Crystal  Symmetry  System  Theory  Remark  Result
thortveitite-type indium germanate (110) surface  -  15.7 Å thick layer  r2SCAN  -  electron affinity χ 5.34 eV
NbTaTiC3 (010) surface  Imm2  4.4 Å thick layer  MACE-MPA-0 (machine-learned potential)  -  surface energy 2.05 J m-2
Co2ZrSi2  I4/mmm  (100) surface, 9.3 Å film  rev-vdW-DF2  -  workfunction 4.73 eV
NaLiTaNbO6  C2  -  PBE  -  mean nearest-neighbour (NN) distance of lithium for a coordination number of 4 2.051 Å; mean nearest-neighbour (NN) distance of sodium for a coordination number of 4 2.387 Å
Ti2N2O  Cmc21  (110) surface, 10.4 Å film  PBE  doubtful: the cells may differ in a second way, such as a distortion that only some of them made, so their differences needn't come from the stated change  mean distance to the closest neighbouring atom 1.854 Å; slab thickness d between the centres of the outermost atoms 7.794 Å; closest atom–atom distance 1.796 Å
Li3Ag  P63/mmc  (0001) surface, 11.6 Å film  PW91  doubtful: it includes the strain energy of another functional's geometry  surface energy 0.64 J m-2
Mn2CoCuSb2  P-4m2  -  MS2  -  mean density of states in a window of roughly ±0.4 eV centred on E_F 0.321 states/eV per atom; electron spin polarization in an energy window around E_F 63.78 %; largest on-site spin moment 3.826 Bohr magnetons
L10 PdAu  P4/mmm  (110) surface, 10.0 Å film  PBE  -  workfunction 5.35 eV
GeSb4Te4  P-3m1  neutral antimony monovacancy (V_Sb) (3-fold site), 36 atoms per supercell, pure elements as reference  PET-OMat-S (machine-learned potential)  -  E_form 1.22 eV
Na3Cl2Br (11-20) surface  P-6m2  6.0 Å thick layer  PBEsol+D3  -  electron affinity χ 1.61 eV
Ga3In2N5  C2  -  PBEsol  -  ρ 6.565 g/cm^3; mean distance to the closest neighbouring atom 1.991 Å; cell parameter a 10.41 Å; unit-cell edge length b 4.699 Å; unit-cell parameter c 7.375 Å; lattice parameter β (conventional cell) 134.5 degrees
Hg2SeTe (11-20) surface  P3m1  6.7 Å thick layer  HSE06  -  computed E_g (direct) 1.749 eV